{"formula": "monoclinic SnGe3Se4", "sg": "Pm", "xc": "rev-vdW-DF2", "theoretical minimum direct band gap [eV]": 0.790}
{"formula": "ZrSeS", "sg": "P-3m1", "xc": "PBE+D3(BJ)", "remark": "doubtful: the gap is so narrow that the bands may be crossed or inverted", "theoretical minimum direct band gap [eV]": 0.662}
{"formula": "Al3PAsSb", "sg": "Imm2", "xc": "r²SCAN", "theoretical minimum direct band gap [eV]": 1.539}
{"formula": "hexagonal RbBiTe2", "sg": "P6_3/mmc", "xc": "r²SCAN+SOC", "theoretical minimum direct band gap [eV]": 0.823}